First-principles data

formula  symmetry  case  method  remark  result
TiCu2Al  Fm-3m  Re substituting for Ti, 1 in 8  r²SCAN  -  a-axis length 5.971 Å; average of the 8 shortest interatomic distances from the doping site 2.631 Å; lattice volume change on a per-atom basis -0.486 %
VTiCl6  C2/m, monoclinic  Co atom occupying a vanadium lattice site, on 1 of 4 sublattice sites  rVV10  doubtful: the moment doesn't fit the electron count, so bands are partly filled on this k-mesh  calculated max. energy gap near EF 0.341 eV; calculated HOMO-LUMO gap 0.000 eV